{"formula": "reaction Si3H8* → SiH3SiH2SiH2* + H* on Si-terminated tetragonal MoSi2(112) precovered with 3.6 (Cp) per nm²", "case": "slab area 1.65 × 10⁻¹⁴ cm² per cell", "xc": "rev-vdW-DF2", "remark": "the layer rearranges into a higher form than its reference, and a lower one may exist; the search may have missed a lower arrangement of the layer", "d(Si–H) at the transition state for the bond being cleaved [angstrom]": 1.75, "magnitude of the imaginary vibrational wavenumber at the saddle point, slab kept rigid [1/cm]": 598, "net QTAIM charge on the adsorbate in the transition state [e]": -0.17, "zero-point energy correction to the forward activation energy [eV]": -0.11}
{"formula": "elementary step SiH3Cl(ads) → SiH2Cl(ads) + H(ads) on CsCl-structured RuSi(110) terminated by both Ru and Si, at a trimethylenemethane precoverage of 2.1 nm⁻²", "case": "0.97 nm² cell, tmm: trimethylenemethane", "xc": "rev-vdW-DF2", "d(Si–H) at the transition state for the bond being cleaved [angstrom]": 3.29, "magnitude of the imaginary vibrational wavenumber at the saddle point, slab kept rigid [1/cm]": 494, "net QTAIM charge on the adsorbate in the transition state [e]": -0.15, "zero-point energy correction to the forward activation energy [eV]": -0.06}